Computed values

When B on C's site next to interstitial F in 4H-SiC (space group P63mc) (in its lowest form at each charge) is calculated with DD-r²SCAN (remark: not checked against measurements), the relaxation volume (charge +2, Fermi level at the valence band top) is 13.2 Å³, the relaxation volume (charge +2, Fermi level at the conduction band bottom) is 14.1 Å³, the slope of the formation energy with tensile biaxial strain in the (001) plane (charge +2, Fermi level at the valence band top) is -513 meV/%, the slope of the formation energy with tensile strain under uniaxial stress along [100] (charge +2, Fermi level at the valence band top, minimum over orientations) is -225 meV/% and the slope of the formation energy with tensile strain under uniaxial stress along [100] (charge +2, Fermi level at the valence band top, maximum over orientations) is -164 meV/%.